Calculated properties

- yttrium diffusion along the Σ5 (210)[001] symmetric tilt grain boundary in fcc rhodium: GGA-PBEsol (remark: the same calculation in r2SCAN missed its lab check; may depend on the cell's width) diffusion barrier of the Y_RhV_Rh pair along [1-20] 3.98 eV, diffusion barrier of the Y interstitial or interstitialcy along [001] 2.51 eV